First-principles data

Calculations on ScInN2 (C2/m) with DFT (LDA) yield a shear modulus (VRH average) of 121.4 GPa, an E_VRH of 305.1 GPa, a Hill-averaged Poisson ratio of 0.257, a vL (polycrystal) of 7.437 km/s and a vt (polycrystal) of 4.254 km/s.